Calculated properties

tetragonal SnNiZr₄ in I422, no. 97 / DFT (r2SCAN) (remark: doubtful) / electrical resistivity at 300 K 156 μΩ-cm
monoclinic ThAgLiRb₂O₄ in Cm, no. 8 / mTASK / calculated lowest direct bandgap 4.499 eV
triclinic TaCsOBrCl₃ in P1, no. 1 / DFT (r2SCAN) / heat of formation -2.1 eV/atom
trigonal ordered Mg₀.₂₅Zn₀.₇₅S₀.₇₅Te₀.₂₅ in P3m1, no. 156 / DFT-PBEsol / V/N 22 Å^3/atom
monoclinic Sr₄GeTeI₂ in P2/m, no. 10, -3% uniaxial strain parallel to [100] / DFT-PBEsol / lowest Γ-point phonon frequency excluding acoustic modes (imaginary reported as negative) 40.95 cm-1
rhombohedral Zn₂Hg₂SnTe₅ in R3m, no. 160 / DFT (r2SCAN) / crystallographic density Dx 6.254 g cm⁻³ / mean nearest-neighbor separation 2.760 Å / a 4.480 Å / lattice parameter c 59.06 Å / average of the 4 shortest interatomic distances from the Sn site 3.109 Å
tetragonal InAgTi₂ in P4/mmm, no. 123 / DFT-PBEsol / V/N 17 Å^3/atom
CuSbAs2 in I-42d / DFT (r2SCAN) (remark: without LO-TO splitting) / highest optical phonon frequency at Γ 230 cm-1
trigonal Sr₃OS₂ in P-3m1, no. 164 / DFT-PBEsol / calculated Eg 2.2 eV
hexagonal niobium monoselenide in P-6m2, no. 187 / PBEsol+DMFT / largest local d moment surviving at long times in the paramagnet 0.152 μ_B / largest instantaneous d-shell magnetic moment 1.753 μ_B / quasiparticle mass renormalization 1.143
Ti3HfZn4 in P4/mmm / MACE-MPA-0 (machine-learned potential) / heat of formation -0.2 eV/atom
orthorhombic ordered MnCoHf₀.₅Zr₀.₅Si₂ in C222, no. 21 / PET-OMat-S (machine-learned potential) / K0 174 GPa
orthorhombic CdRbKFCl₃ in Imm2, no. 44 / DFT (r2SCAN) / orientationally averaged electronic relative permittivity εr,∞ 2.558 / n∞ (orientational average) 1.599
Sr2AlVO6 in Fm-3m / hybrid DFT (HSE06) / calculated Eg 2.7 eV
trigonal Cr₂SiMoC₄ in P3m1, no. 156 / LAK / net spin moment 0.6 μB/atom
tetragonal Mg₄CsPAs₂ in P4/mmm, no. 123, at 3 GPa / MACE-MPA-0 (machine-learned potential) / lowest Γ-point phonon frequency excluding acoustic modes (imaginary reported as negative) 60.83 cm-1
AlB2-type CaSi2 in P6/mmm, at 2.5 GPa / DFT-PBEsol / mean density of states in a window of roughly ±0.2 eV centred on EF 0.490 states/eV per atom / average Fermi velocity 6.535 10⁵ m/s
trigonal MnBaCs₂Br₆ in P-3m1, no. 164 / hybrid DFT (HSE06) (remark: without LO-TO splitting) / highest optical phonon frequency at Γ 177 cm-1
Cu2Sn3 in P-3m1 / DFT (r2SCAN) / ρλ product along [001] 6.502 10⁻¹⁶ Ω m²
tetragonal Na₂RbSbO₄ in I-42m, no. 121 / DFT-PBEsol / static dielectric constant 7
L12 CuAu₃, ε_biax = +2% in the (110) plane, all other strains zero / WC (remark: doubtful: the k-mesh, or the interpolation on it, may be too coarse) / mean density of states in a window of roughly ±0.2 eV centred on EF 0.340 states/eV per atom / average Fermi velocity 8.388 10⁵ m/s
tetragonal PdMoTi₂ in P4/mmm, no. 123 / hybrid DFT (HSE06) / mean density of states in a window of roughly ±0.2 eV centred on EF 0.556 states/eV per atom / average Fermi velocity 3.880 10⁵ m/s
orthorhombic ZrCdAg₂Se₂Te₂ in Fmm2, no. 42 / r²SCAN+rVV10 (remark: doubtful) / CBM effective mass 0.85 m0
tetragonal ordered Si₀.₅Ge₀.₅ in P4₃22, no. 95, +2.4% uniaxial strain parallel to [001] / PBEsol on HSE06 bands + spin-orbit coupling (remark: doubtful) / μn (directional avg., T = 300 K) 843.8 cm² V⁻¹ s⁻¹ / electron mobility parallel to the applied stress at 300 K 1285 cm² V⁻¹ s⁻¹ / μn (⊥ stress, avg., 300 K) 623.4 cm² V⁻¹ s⁻¹ / Tr(μh)/3 at T = 300 K 2373 cm² V⁻¹ s⁻¹ / hole mobility along the stress direction at 300 K 1903 cm² V⁻¹ s⁻¹ / μp (⊥ stress, avg., 300 K) 2608 cm² V⁻¹ s⁻¹